Compound & Space group & Case & Method & Result \\
\hline
wurtzite BP(10$\bar{1}$0) surface & P6$_3$mc & 13.9-Å-thick slab & GGA-PBE & mean distance to the nearest neighbour 1.929 Å; distance between the film's outermost nuclei 12.02 Å; shortest distance between two atoms 1.830 Å \\
GaInTe$_5$ & I$\bar{4}$ & - & vdW-DF-C09 & bulk modulus 27 GPa \\
Al$_5$PAs$_4$ & R3m & neutral vacancy on the arsenic sublattice (site 1 of 4), 40-atom simulation cell & LAK & largest spin moment on one atom 0.084 μB \\
CuCoTe$_4$(001) surface & P2$_1$/c & 6.3-Å-thick slab & vdW-DF & density of states within about 0.2 eV of the Fermi level 0.620 states/eV per atom \\
Al$_3$Co$_6$TaNiTi & Pmm2 & - & MACE-MPA-0 (machine-learned potential) & formation energy -0.34 eV/atom \\
ZnSiN2 & R3m & (11-20) surface, 9.2 Å film & optB88-vdW & ionization potential 5.48 eV \\
HfNbC2 & P4/mmm & (110) surface, 9.1 Å film & DFT-LDA & density of states within about 0.2 eV of the Fermi level 0.240 states/eV per atom \\
Ca2SnGe & Amm2 & (010) surface, 9.3 Å film & DFT-LDA & theoretical band gap 0.00 eV \\
Al$_2$AsSb(11$\bar{2}$0) surface & R3m & 10.6-Å-thick slab & HSE06 hybrid DFT & theoretical smallest direct gap 1.678 eV \\
tetrarooseveltite (BiAsO$_4$) & - & neutral vacancy on the bismuth sublattice, 24-atom simulation cell & GGA-PBEsol & mean outward shift of the defect site's first shell of neighbours 0.065 Å; largest shift of a host atom 0.225 Å \\
C15 Co$_2$Ta & - & nickel dopant on a cobalt site, substitution level 1/16 & GGA-PBE & lattice constant a 6.721 Å; mean distance from the doped site to its 6 nearest neighbours 2.383 Å; change in volume per atom 0.126 % \\
Pb$_2$SSe & R$\bar{3}$m & biaxially strained by +1.5% in the (0001) plane ({111} in cubic notation) & GGA-PBEsol & lattice constant a 4.308 Å; lattice constant c 20.43 Å \\